Simulation summary

zinc-blende AlAs [F-43m], (110) surface, 6.0 Å film by DFT (PBEsol) → electron affinity (EA) 5.15 eV; vs lab value: AlAs (F-43m): electron affinity = 3.5 eV (300 K)
tungsten (W), (110) surface, film thickness 6.7 Å by DFT (PBE) → electronic DOS in a window of about ±0.2 eV centered on the Fermi energy 0.880 states/eV per atom
PdZn, (101) film, about 9 Å thick by RPBE → work function φ 4.50 eV
lithium tetrafluoroaluminate (LiAlF₄) [P4̄3m, No. 215], (110) surface, film thickness 11.7 Å by DFT (PBEsol) → theoretical bandgap energy 6.50 eV
ordered W₀.₅Mo₀.₅ [Pmmm, No. 47], (001) surface, film thickness 4.4 Å by DFT (PBE) → work function φ 4.50 eV
Al₂TaNbO₈ [Cm, No. 8], cadmium on the aluminum site (Cd_Al) (site 1 of 2), 1 of 6 replaced by DFT (PBEsol) → total spin moment m_s of the cell 1 μB, largest local spin magnetic moment μ_spin 0.279 μB
Ti₃WAl₈ [Amm2, No. 38], neutral tungsten on the titanium site (W_Ti) (site 1 of 3), 36 atoms/cell by DFT (PBEsol) → electronic DOS in a window of about ±0.4 eV centered on the Fermi energy 0.530 states/eV per atom
Zr2N [P42/mnm], (100) surface, 10.7 Å film by DFT-LDA → electronic DOS in a window of about ±0.2 eV centered on the Fermi energy 0.907 states/eV per atom